Simulation summary

Compound & Symmetry & System & Functional & Remark & Total magnetic moment per cell [μB] & Highest spin magnetic moment among all atomic sites [μB] \\
\hline
Al3N2O6Sc3 & C2/m, #12 & Sn substituting for Sc (Sn_Sc) (4-fold site), 1 out of 6 & r²SCAN & doubtful: the moment doesn't fit the electron count, so bands are partly filled on this k-mesh & 0.875 & 0.142 \\